Computed values

Q: What does G0W0@r²SCAN give for lacunar spinel GaMo4S8 (No. 216) (with r2SCAN cell and atomic positions)?
A: The theoretical E_g (direct) is 0.56 eV.

Task: estimate the r²SCAN+rVV10 result for Bi2Te3 monolayer on an Ag(110) electrode.
Answer: vacuum level shift on adding the 2D layer 0.021 eV

Task: estimate the DFT-r2SCAN result for NaHgPO4 (No. 63) (temp. 300 K).
Answer: phonon frequency below which 90% of the heat is carried for a grain size of 100 nm 237 cm^-1

Task: estimate the r²SCAN+SOC result for intermetallic LaNi3Pt2 (No. 191).
Answer: local orbital moment on La for spin quantisation along the c axis -0.007 μB, μ_orb of La (spins ∥ a) -0.004 μB and μ_orb of Ni (spins ∥ a) 0.025 μB

Q: What does DFT-r2SCAN give for the 197Au Mössbauer spectrum of strontium copper gold antimonide (Sr2Cu4AuSb3) (No. 115)?
A: The nuclear quadrupole splitting of Au is 2.44 mm/s, the zz component of the Au electric-field-gradient tensor in its principal axis system is 23.0 ×10²¹ V/m² and the EFG asymmetry parameter η at the Au site is 0.00.

Q: What does HSE06+SOC give for holes in Ba2Mg2Sb3 (C2/m)?
A: The S (600 K, doping 1e+21 cm⁻³) is 13 μV K⁻¹.

Q: What does DFT-HSE06 give for TlTm(SO4)2 (No. 12) (remark: 4f levels left out)?
A: The theoretical E_gap with SO coupling is 6.41 eV and the theoretical lowest direct bandgap including spin-orbit interaction is 6.52 eV.

Task: estimate the r²SCAN+SOC result for intermetallic Ti5FeIr4 (No. 123).
Answer: local orbital moment on Fe for spin quantisation along the c axis 0.028 μB and μ_orb of Fe (spins ∥ a) 0.026 μB